Calculated properties

Task: estimate the r²SCAN+rVV10 result for wz-AlN with Zr and compensating vacancies on 6.25% and 2.08% of the cation lattice sites, respectively ((0001) film, -1% epitaxial strain, one Al44Zr3N48 SQS supercell, single-domain state) (remark: this method missed its lab check).
Answer: effective thin-film piezoelectric coefficient d33,f (substrate-clamped, along the surface normal) 5.88 pm/V

Q: What does optB88-vdW//rev-vdW-DF2 give for the conversion of surface-bound SiIOC(CH3)(CHC(CH3)(O)) to surface-bound SiOC(CH3)(CHC(CH3)(O)) plus one I adatom on the silicon-terminated (011) face of IrSi (b the shortest axis, c the longest) (remark: not checked against measurements)?
A: The reaction energy with each species adsorbed separately is 0.33 eV.

Q: What does r²SCAN-D4/SMD//B3LYP-D4 give for Si-O bond breaking by HF2⁻ in the water-solvated Si(CH3)3-OSiH3 cluster model of a low-permittivity organosilicate (with 3 extra explicit water molecules and 1 M etchant, via an associative route) (remark: this method missed its lab check; the change with temperature is unreliable)?
A: The decadic logarithm of the Eyring–Polanyi rate per bond in s⁻¹ at 80 °C with etchant at 1 mol dm⁻³ is -1.1.

Q: What does detailed balance with unit sticking on optB88-vdW//rev-vdW-DF2 give for SiCl3I on δ-Ni2Si(100), Ni-terminated, in the b < a < c axis setting (remark: the same calculation in rev-vdW-DF2 missed its lab check on binding energies)?
A: The log₁₀ of the desorption rate coefficient in s⁻¹ at 200 °C is 3.4, the log₁₀ of the desorption rate coefficient in s⁻¹ at 300 °C is 5.7 and the log₁₀ of the desorption rate coefficient in s⁻¹ at 400 °C is 7.3.

Task: estimate the transition-state theory on rev-vdW-DF2//r²SCAN+rVV10 result for pyridine adsorbed on non-crystalline HfO2 with 6.7 surface OH groups per square nanometer (1.19 nm² slab cell, gas phase at 10 Pa) (remark: not checked against measurements; one patch of a glass that a learned potential made).
Answer: log10 θeq of the intact molecule at 250 °C, neglecting reactions -2.4

Q: What does rev-vdW-DF2 give for the reaction AlH3Br* → AlH2Br* + H* on Al/Sc-terminated Al3Sc(111) (remark: this method puts whole depositions too far uphill)?
A: The reaction energy with each species adsorbed separately is -0.45 eV.

Task: estimate the transition-state theory on HSE06-D3(BJ)//r²SCAN+rVV10 result for the reaction CoCp(CO)2 → Co(C5H5)(CO)* + CO (CoCp(CO)2 = dicarbonyl(cyclopentadienyl)cobalt) on amorphous SiO2 with 4.1 OH per nm² (1.45 nm² cell, gas at 10 Pa) (remark: r2SCAN+rVV10 missed its lab check on sticking probabilities; one patch of a glass that a learned potential made; the slab has a lower form; with estimated vibrations).
Answer: log k (base 10, k in s⁻¹) for the surface reaction from the adsorbed state at 250 °C -5.7

Task: estimate the r²SCAN+rVV10 result for a full inhibitor layer of aniline (bound by aniline → C6H6N* + ½ H2) on bare W(110) surface (1.48 nm² slab cell, inhibitor loading 2.0 molecules/nm²) (remark: the full layer's count is a toss-up).
Answer: electron work function 3.20 eV

Task: estimate the one-shot HSE06 on r²SCAN+rVV10 orbitals and geometries result for a free-standing (111) film of 5 cation layers cut from polar orthorhombic (Pca21) Hf0.5Zr0.5O2 (polar axis c, Hf and Zr in alternate planes, with 1 × (3 O replaced by 2 N) on each face per 45 Å² cell) (remark: not checked against measurements; the k-mesh can miss a band edge).
Answer: electron affinity E_vac − EC (bulk EC, surface with positive bound polarization charge) 0.88 eV and electron affinity of the P− face measured from the bulk EC 2.17 eV

Q: What does HISS give for V_O in a-InGaZnO4 (168-atom cell, configuration 2, Fermi energy at the conduction band edge, ½O2 reference) (remark: a learned potential made the glass; not checked against measurements)?
A: The min. E_f over sites (charge state +2) is 3.37 eV and the min. E_f over sites (charge state 0) is 3.19 eV.

Task: estimate the ωB97X-D3(BJ) result for the gas-phase abstraction Rh(Me-amd)(CO)2 + H → Rh(CH3NC(CH3)NCH2)(CO)2 + H2 (Me-amd: N,N'-dimethylacetamidinate).
Answer: r(C–H) of the reacting bond in the first reactant 1.10 Å, Mayer bond order (MBO) of the reactive C–H bond in the first reactant 0.96, net charge on the Rh atom in reactant 1 by Hirshfeld partitioning 0.22 e and Hirshfeld charge of the reaction-site C atom in the first reactant -0.07 e

Q: What does DFT-r2SCAN give for a Ga atom (bonded to 5 O; 3.87 Å from the defect) at an O vacancy holding two H (charge 0; as two H on metals; the missing O was bonded to 1 In and 2 Ga; nearest metals Ga at 1.9 Å, Ga at 2.0 Å, In at 2.2 Å, In at 3.2 Å and Ga at 3.2 Å) in amorphous In-Ga-O with In:Ga = 1:1 (remark: not checked against measurements; a learned potential made the glass; with the core hole its sign may differ)?
A: The Ga 1s binding energy shift in the initial-state approximation, relative to the Ga mean in the pristine film is 0.00 eV and the Ga 1s BE shift (initial state only, same atom, defective minus pristine) is -0.01 eV.

Q: What does rev-vdW-DF2 with HSE06 band edges give for K at the Ti position in rutile (titanium dioxide) (μi = μi(pure element) for every species) (remark: not converged with the cell's size; not checked against measurements)?
A: The formation energy for EF in the middle of the band gap is 8.37 eV and the energetically most favorable charge state, Fermi level halfway between VBM and CBM is -3 e.

Task: estimate the HSE06 on r²SCAN+rVV10 geometries result for layered hexagonal (held flat) AlN with Mg on 4.17% of the cation sites and Si on 4.17% of the cation sites (stress-free, one quasi-random Al44Mg2Si2N48 cell) (remark: not checked against measurements).
Answer: relative energy with respect to the wurtzite phase 222.6 meV per formula unit

Q: What does LAK on r²SCAN geometries give for a Zn atom (bonded to 4 O; 3.53 Å from the defect) at an O vacancy (charge 0; the missing O was bonded to 2 In and 2 Zn; nearest metals In at 2.0 Å, Zn at 2.0 Å, Zn at 2.1 Å, In at 2.4 Å and Zn at 3.4 Å) in amorphous In-Zn-O with In:Zn = 1:2 (remark: such values missed their lab check; a learned potential made the glass; it may ionize in a larger cell; the sign means little, as η is near 1)?
A: The ⁶⁷Zn quadrupolar coupling constant C_Q is 20.3 MHz.

Task: estimate the DFT-r2SCAN result for an O atom (bonded to 2 In, 1 Ga and 1 Zn at 1.86 to 2.45 Å) in amorphous In-Ga-Zn oxide (In:Ga:Zn = 2:1:1) (defect-free, quenched sample 6) (remark: such values missed their lab check; a learned potential made the glass; the sign means little, as η is near 1).
Answer: NQCC C_Q for ¹⁷O -3.15 MHz and quadrupolar asymmetry 0.95